Computed values

PET-OMAD-S (machine-learned potential) gives Ta3Ge in I-4 (-1.5% biaxial strain in the (001) plane) a mean atomic volume of 17 Å3/atom. PBEsol predicts that tetragonal Pt3Ru in #129 (at 10 GPa) has a density of states N(E) averaged over approximately EF ± 0.2 eV of 1.229 states/eV per atom. PET-OMAD-S (machine-learned potential) predicts that orthorhombic HgSr2AsSb in #36 (+1% biaxial strain in the (001) plane) has a mean atomic volume of 30 Å3/atom. HSE06 predicts that trigonal TaTiSTe3 in #156 (remark: doubtful: it includes the strain energy of another functional's geometry) has a ΔHf of -0.7 eV per atom. When unstrained HgTe (F-43m) is measured, the band gap is 0.0 eV (300 K). optB88-vdW gives wurtzite HgTe in P63mc (on the lattice of CdTe) a computed band gap Eg of 0.0 eV. r²SCAN+D3(BJ) gives monoclinic TaSeS in #6 a mean atomic volume of 21 Å3/atom. PBEsol predicts that trigonal Pt2VSSe5 in #156 (on the lattice of TaPt2SSe5) has a magnetic moment per atom of 0.1 μB/atom. GLLB-SC gives monoclinic Zn3Cd2Mg3O8 in #8 a computed band gap Eg of 2.2 eV. Measurements on Pd2Si (P-62m) find a = 6.493 Å (Fe2P type) and a density of 9.59 g/cm³. r2SCAN predicts that hexagonal palladium silicide has a lattice parameter a of 6.471 angstrom, a c-axis lattice parameter of 3.501 angstrom, a theoretical density of 9.454 g/cc, an avg. NN distance rNN of 2.461 angstrom, a shortest Pd nearest-neighbour distance of 2.411 angstrom and a longest Pd bond length in the first coordination shell of 2.850 angstrom. PBEsol gives Ti3NbSi2 in Fmm2 a density of states N(E) averaged over approximately EF ± 0.4 eV of 0.600 states/eV per atom. PBEsol gives monoclinic PbK2Br4 in #12 a mean atomic volume of 35 Å3/atom. PBEsol gives Ni5PdAl2 in I4/mmm a ΔHf of -0.4 eV per atom.